DFT results

β-Si3N4(0001) with surface group densities of 6.0 nm⁻² for NH2 and 6.0 nm⁻² for NH, etch step (*N)2(*NH)SiH + H2O(g) → (*N)2SiH(OH)···*NH2 (H2O adding across the Si-N back bond (to *NH)), periodic slab with a lateral area of 1.50 nm²
functional: transition-state theory on rev-vdW-DF2//r2SCAN+rVV10
remark: r2SCAN+rVV10 missed its lab check on barriers
log10 reaction rate (s⁻¹ per free site, from gas, 1 Torr, 25 °C): -16.4
log10 reaction rate (s⁻¹ per free site, from gas, 1 Torr, 250 °C): -8.6
log10 reaction rate (s⁻¹ per free site, from gas, 1 Torr, 600 °C): -4.3
log base 10 of the per-second reaction rate constant of the adsorbed species at 25 °C: -12.0
log base 10 of the per-second reaction rate constant of the adsorbed species at 250 °C: -1.8
log base 10 of the per-second reaction rate constant of the adsorbed species at 600 °C: 3.5

amorphous In-Ga-Zn-O (In:Ga:Zn = 3:1:1), O atom (bonded to 1 In, 1 Ga and 1 Zn; 2.83 Å from the defect) at interstitial H (charge -1; as a hydroxyl; nearest metals Zn at 2.3 Å, Zn at 2.4 Å, Ga at 2.5 Å, Ga at 2.6 Å and In at 2.6 Å)
functional: r2SCAN meta-GGA
remark: such values missed their lab check; a learned potential made the glass; it may ionize in a larger cell; metals trap two of the electrons, and in HSE06 such forms are almost never as stable as charge +1
¹⁷O C_Q: 4.57 MHz
ηQ: 0.67

aqueous [GaCl3(OH)]⁻, tetrahedral, singlet
functional: B3LYP-D4/C-PCM with no outer waters
oxygen–hydrogen bond length for the most positive hydrogen: 0.970 Å
zero-point energy correction: 42.4 kJ mol⁻¹
coordination number of gallium: 4

H2S adsorbed on fluorinated rutile GeO2(110), with 5.6 terminal F and 5.6 bridging F per nm², coverage 0.93 per nm², intact
functional: RPBE-D3//r2SCAN+rVV10
remark: not checked against measurements; depends on the slab's thickness
binding energy to the surface (negative if bound): -0.33 eV

bulk MgCl2 (R-3m), etch reaction MgCl2(s) + CF3COOH(g) → MgCl(CF3COO)(g) + HCl(g)
functional: HSE06-D3(BJ)//r2SCAN+rVV10
remark: only r2SCAN+rVV10 has a lab check's verdict
overall reaction energy per removed atom: 2.60 eV

As2Se3 (C2/m, #12), N_Se, 4i site, CN = 3 (As), mean d = 2.59 Å
functional: r2SCAN+rVV10 with HSE06 band edges + a hydrogenic model with r2SCAN's band mass
remark: this method missed its lab check
transition level ε(1-/0) measured from the VBM: 0.00 eV
transition level ε(1-/0) measured down from the CBM: 1.06 eV

unsupported 7-cation-layer ZrO2 (101) slab cleaved from the centrosymmetric orthorhombic Pbcn phase, indexed with a = 5.0 Å, b = 5.6 Å, c = 5.2 Å, no adsorbates
functional: r2SCAN+rVV10
remark: not checked against measurements; the Pbcn crystal isn't quite a minimum
average cation Bader charge in cation layer 1 (counted from the surface with the higher vacuum level): 2.62 e
average cation Bader charge in cation layer 2 (counted from the surface with the higher vacuum level): 2.66 e
average cation Bader charge in cation layer 3 (counted from the surface with the higher vacuum level): 2.67 e
average cation Bader charge in cation layer 4 (counted from the surface with the higher vacuum level): 2.69 e
average cation Bader charge in cation layer 5 (counted from the surface with the higher vacuum level): 2.68 e
average cation Bader charge in cation layer 6 (counted from the surface with the higher vacuum level): 2.67 e

the gas-phase dissociation AlMe(OSiMe3) → Al(OSiMe3) + CH3
functional: B2GP-PLYP-D3(BJ)//ωB97X-D3(BJ)
remark: not checked against measurements
bond dissociation energy (BDE) at 0 K: 1.34 eV